Calculated properties

Task: estimate the r2SCAN + T-matrix and Boltzmann transport result for Zn_C in 3C-SiC (space group F-43m, no. 216) (1×10²⁰ cm⁻³ defects in the +4 charge state, Zn displaced on relaxation into an interstitial–vacancy-like pair, without phonon–carrier scattering) (remark: this method missed its lab check on dopants that give free carriers; the defect's scattering is probably a little low).
Answer: average inverse relaxation time for phonon-defect scattering at 2 THz (force-constant change ΔK only) 0.49 ns⁻¹, average inverse relaxation time for phonon-defect scattering at 3 THz (force-constant change ΔK only) 3.4 ns⁻¹, average inverse relaxation time for phonon-defect scattering at 4 THz (force-constant change ΔK only) 19 ns⁻¹, average inverse relaxation time for phonon-defect scattering at 6 THz (force-constant change ΔK only) 290 ns⁻¹, average inverse relaxation time for phonon-defect scattering at 8 THz (force-constant change ΔK only) 170 ns⁻¹ and average inverse relaxation time for phonon-defect scattering at 12 THz (force-constant change ΔK only) 140 ns⁻¹